Simulation summary

Q: What does r2SCAN+rVV10 give for a (10-2) slab of SrAs2 [P21/c, no. 14]?
A: The surface energy σ is 0.72 J/m².

Task: estimate the DFT (r2SCAN) result for a (100) slab of CdZnO2 [Pmn21, no. 31].
Answer: surface energy σ 0.91 J/m²

Q: What does r2SCAN+D4 give for a (11-20) slab of omega-zirconium?
A: The surface energy σ is 1.92 J/m².
As measured, Zr (α (hcp), P63/mmc) has a mean surface energy of 1.9 J/m².

Task: estimate the DFT (r2SCAN) result for a (0001) slab of BaMgPdPtO6 [P-31m, no. 162].
Answer: surface energy σ 0.87 J/m²

Task: estimate the DFT (r2SCAN) result for a (111) slab of InCr2Te4 [Fd-3m, no. 227].
Answer: surface energy σ 0.37 J/m²

Q: What does DFT (r2SCAN) give for a (0001) slab of Zr2BS [R-3m, no. 166]?
A: The surface energy σ is 1.52 J/m².

Q: What does r2SCAN+rVV10 give for the (010) surface of RuAsSe [P21] (remark: may be polar)?
A: The surface energy σ is 1.52 J/m².

Q: What does DFT (r2SCAN) give for a (011) slab of ScTi7O12 [Pca21, no. 29] (remark: perhaps lowered by a distortion)?
A: The surface energy σ is 1.11 J/m².

Q: What does DFT (r2SCAN) give for a (010) slab of NaPb2LaSe4 [Imma, no. 74]?
A: The surface energy σ is 0.28 J/m².

Task: estimate the DFT (r2SCAN) result for a (011) slab of ScTeS [P-1, no. 2].
Answer: surface energy σ 0.08 J/m²

Q: What does r2SCAN+rVV10 give for a (012) slab of SnGeS2 [Pmc21, no. 26]?
A: The surface energy σ is 0.40 J/m².

Q: What does DFT (r2SCAN) give for a (10-11) slab of Rb4Hf4Ge3O16 [R3m, no. 160] (remark: may be polar)?
A: The surface energy σ is 0.61 J/m².

Task: estimate the r2SCAN+rVV10 result for a (211) slab of Al2GeTe [I-42d, no. 122].
Answer: surface energy σ 0.85 J/m²

Q: What does DFT (r2SCAN) give for a (116) slab of BeZnSnGeAs4 [I-4, no. 82]?
A: The surface energy σ is 0.84 J/m².

Task: estimate the DFT (r2SCAN) result for a (10-11) slab of TiMoN2 [P63/mmc, no. 194].
Answer: surface energy σ 1.15 J/m²

Task: estimate the DFT (r2SCAN) result for a (102) slab of RhSn [Pnma, no. 62].
Answer: surface energy σ 1.47 J/m²

Q: What does DFT (r2SCAN) give for the (221) surface of Li3Ca4NbSi4 [P-43m]?
A: The surface energy σ is 0.72 J/m².

Task: estimate the DFT (r2SCAN) result for a (221) slab of V2MoSi [P42/mmc, no. 131].
Answer: surface energy σ 2.95 J/m²

Task: estimate the DFT (r2SCAN) result for the (110) surface of Ga4Zr3O12 [P4/nbm].
Answer: surface energy σ 1.37 J/m²

Task: estimate the DFT (r2SCAN) result for a (100) slab of Ru2SiS4 [Fd-3m, no. 227].
Answer: surface energy σ 0.86 J/m²

Q: What does r2SCAN+rVV10 give for a (0001) slab of CsScP2S6 [P312, no. 149]?
A: The surface energy σ is 0.24 J/m².

Q: What does DFT (r2SCAN) give for a (110) slab of ZnAl3As3Se [Pmn21, no. 31]?
A: The surface energy σ is 0.58 J/m².

Q: What does DFT (r2SCAN) give for the (111) surface of TlS [Fm-3m]?
A: The surface energy σ is 0.15 J/m².

Task: estimate the DFT (r2SCAN) result for a (11-20) slab of SrSn3O4 [P-62c, no. 190].
Answer: surface energy σ 0.47 J/m²